DFT results

Fm-3m PbSe(110) on Pnma MoO3(100) was studied in r2SCAN+rVV10, where its ideal work of separation equals 0.294 J m⁻², its d_min (film–substrate) equals 2.70 Å and its interface dipole equals -1.74 eV. I41/a SrWO4(001) on I-4 Cu2ZnSnS4(001), fit 2 was studied in r2SCAN+rVV10, where its ideal work of separation equals 0.738 J m⁻², its d_min (film–substrate) equals 2.07 Å and its interface dipole equals -0.751 eV. Fm-3m Pt(100) on Pm-3n Mo3Ga(100), fit 3 was studied in r2SCAN+rVV10, where its ideal work of separation equals 5.52 J m⁻², its d_min (film–substrate) equals 2.44 Å and its Φ(Pt) − Φ(Mo3Ga) equals 1.67 eV. P63/mcm Y5Si3(10-10) on C2/m Ni3Sn4(001) was studied in r2SCAN+rVV10, where its ideal work of separation equals 2.43 J m⁻², its d_min (film–substrate) equals 2.41 Å and its Φ(Y5Si3) − Φ(Ni3Sn4) equals -1.44 eV.